Rh(CH2CHCH2)(CO)2 on Rh(111) with 2.0 preadsorbed CH2CHCH2 per nm², 1.01 nm² surface supercell by rev-vdW-DF2 -> shortest bond from adsorbate Rh to surface Rh 2.57 Å, shortest bond from adsorbate C to surface Rh 1.90 Å, longest Rh-C bond length within the adsorbate 2.19 Å, longest C-C bond length within the adsorbate 1.42 Å, C-O bond length within the adsorbate 1.19 Å